Computed values

With r²SCAN, we obtain for an In atom (with a share of the trapped electrons; neighbours O at 2.06, 2.10, 2.20 and 2.35 Å; nearest metal Ga at 2.63 Å; 2.16 Å from the defect) at an O vacancy (charge 0; the missing O was bonded to 1 In and 2 Ga; nearest metals Ga at 1.9 Å, In at 2.2 Å, Ga at 3.0 Å, In at 3.0 Å and Zn at 3.5 Å) in amorphous InGaZnO$_{4}$ (remark: a learned potential made the glass; includes a lasting rearrangement of the glass) an excess s-electron population in the atomic sphere over that of the same atom in the absence of the defect of 0.12.